Calculated properties

1. ordered SnZr0.5Ti0.5O3 (Amm2), biaxial ε_∥ = -0.75%, (001) plane: SevenNet-0 (machine-learned potential) volume 14.3 Å³ per atom
2. ordered Zn0.5Hg0.5S0.5Se0.5 (Pmm2), biaxial ε_∥ = +1.5%, (001) plane: revPBE volume 26.1 Å³ per atom
3. Ta2NbMoCo8 (P3m1), uniaxial [0001] strain of -1.6%: PET-OMat-S (machine-learned potential) energy relative to the unstrained cell 2.781 meV/atom, uniaxial stress, positive in tension -4.553 GPa
4. HgZnTe2 (P-4m2), -2.25% uniaxial strain along [110]: PBE+D4 volume 31.8 Å³ per atom
5. CuAl3 (Cmmm): MACE-MPA-0 (machine-learned potential) bulk modulus 94 GPa
6. bcc tungsten, biaxial ε_∥ = -0.5%, (110) plane: EAM (force field) energy relative to the unstrained cell 1.409 meV/atom, mean in-plane stress, positive in tension -2.956 GPa
7. 4H-silicon carbide, biaxial ε_∥ = -1%, (0001) plane: HSE06@PBE theoretical smallest direct gap 4.383 eV [lab value: unstrained SiC (cubic, F-43m): smallest direct gap = 6.0 eV (300 K)]
8. ordered Sn0.25Si0.75O2 (P-4): MACE-MPA-0 (machine-learned potential) volume 17.0 Å³ per atom
9. AgGd2Ge2 (P4/mbm): PET-OMat-S (machine-learned potential) (remark: without LO-TO splitting) top optical phonon 218 cm⁻¹
10. Pt3N (P6322): DFT-PBEsol density of states within about 0.2 eV of the Fermi level 0.436 states/eV per atom, shear modulus (Hill average) 27.74 GPa, Young's modulus (Hill average) 80.39 GPa, elastic constant C11 288.1 GPa, elastic constant C12 247.8 GPa, elastic constant C13 247.3 GPa
11. cadmium tin arsenide (R3m): PET-OMAD-S (machine-learned potential) energy of formation -0.04 eV per atom [lab value: CdSnAs2 (I-42d): formation enthalpy = -60.7 kJ/mol]
12. ordered Ge0.5Si0.5C (R3m), under 1.5 GPa pressure: PET-OMAD-S+D3(BJ) (machine-learned potential) volume 11.4 Å³ per atom
13. SnTiO3 (Amm2): DFT-PBE hole mass (harmonic mean over directions) 0.468 m_e
14. FePt3Pd2 (Pmmm): DFT-PBEsol net moment 0.66 μB per atom
15. ordered Hf0.75Zr0.25S1.5Se0.5 (Pm): DFT (LDA) theoretical smallest direct gap 0.363 eV
16. Pt2PdNiSi4 (Pm): DFT-PBEsol shortest distance from Pd to its first shell of neighbours 2.406 Å, longest distance from Pd to its first shell of neighbours 2.865 Å